{"compound": "V_O near the a-La2O3/a-SiO2 interface", "system": "0.8 Å from interface 2 in a-La2O3, coordinated by 3 La and 1 Si", "method": "TASK", "remark": "one site in one model; the defect moves or rebonds away from this site; not converged with the cell's size; the same calculation in HSE06 missed its lab check", "Et − Ev (+1/0), a-La2O3 [eV]": 1.55}